r²SCAN run on 2H-MoS2 [P63/mmc], N on S's site next to W on Mo's site, 2H polytype, at the measured lattice, charge -1, Cs symmetry, local vibrational mode: the highest of 4 finished: change in harmonic vibrational frequency on ¹⁵N labelling of the ¹⁴N atom of the defect = -18.4 1/cm
r²SCAN run on zinc blende gallium arsenide, complex of silicon on the gallium site and carbon on the arsenic site, charge 0, C3v symmetry, local vibrational mode: the highest of 4, shared by the defect's C and Si finished: harmonic vibrational frequency shift on substituting ³⁰Si for the defect's ²⁸Si = -3.7 1/cm, ¹²C→¹³C isotope shift of the harmonic frequency for the defect's C atom = -20.5 1/cm